Simulation summary

compound  space group  system  theory  remark  result
MoCu3Se4  P-43m  substitutional phosphorus on the selenium site (PSe), 1/16 substitution  hybrid DFT (HSE06)  -  density of states within about 0.4 eV of the Fermi energy 0.456 states/eV per atom
AuCu2InSn4  P-3m1  substitutional platinum on the copper site (PtCu), 1/8 substitution  DFT-PBEsol  -  density of states within about 0.4 eV of the Fermi energy 0.420 states/eV per atom
NbPdGe  P-62m  neutral antisite germanium on the palladium sublattice (GePd), supercell size: 27 atoms  vdW-DF-C09  -  density of states within about 0.4 eV of the Fermi energy 0.650 states/eV per atom
Rh3Co  P63/mmc  -  hybrid DFT (HSE06)  doubtful: the cells may be in different spin or electronic states, so their differences needn't come from the stated change  density of states within about 0.4 eV of the Fermi energy 0.670 states/eV per atom; near-EF spin polarization -21.09 %; largest single-site spin moment (m_max) 2.470 μB
La4PdPS2  P2/m  -  HISS  -  density of states within about 0.4 eV of the Fermi energy 0.456 states/eV per atom; Hill-averaged shear modulus GH 37.18 GPa; VRH Young's modulus 96.12 GPa; isotropic Poisson ratio (VRH) 0.293; longitudinal sound speed in the polycrystalline material 4.643 km/s; polycrystalline shear wave velocity 2.514 km/s
Ru3CoNi2Al6  Amm2  substitutional gold on the ruthenium site (AuRu) (next to 8 Al, 2 Co, 1 Ni and 3 Ru), 1/6 substitution  r2SCAN+SOC  -  density of states within about 0.4 eV of the Fermi energy 0.345 states/eV per atom
CaNiSi2  C2/c  substitutional lead on the silicon site (PbSi) (4-fold site), 1/16 substitution  DFT (r2SCAN)  -  density of states within about 0.4 eV of the Fermi energy 0.394 states/eV per atom
Y4MnRe5Ni2Si8  I-42m  -  vdW-DF2  -  density of states within about 0.4 eV of the Fermi energy 0.652 states/eV per atom; near-EF spin polarization -2.76 %; largest single-site spin moment (m_max) 2.260 μB
rutile vanadium(IV) oxide  -  substitutional lutetium on the vanadium site (Lu_V), 1/8 substitution  DFT-PBEsol  -  density of states within about 0.4 eV of the Fermi energy 0.465 states/eV per atom; near-EF spin polarization 69.56 %; total spin magnetic moment of the cell 6 μB; largest single-site spin moment (m_max) 0.836 μB
Ta2GaC MAX phase  -  substitutional scandium on the tantalum site (ScTa), 1/16 substitution  DFT (r2SCAN)  -  density of states within about 0.4 eV of the Fermi energy 0.325 states/eV per atom
ZrZnInAl  Pmmm  substitutional lead on the indium site (PbIn), 1/8 substitution  r2SCAN+rVV10  -  density of states within about 0.4 eV of the Fermi energy 0.264 states/eV per atom
LaMnGe  P4/nmm  neutral antisite manganese on the lanthanum sublattice (MnLa), supercell size: 24 atoms  HSEsol  doubtful: the result may owe much to the strain of another method's geometry  density of states within about 0.4 eV of the Fermi energy 0.464 states/eV per atom; near-EF spin polarization -42.62 %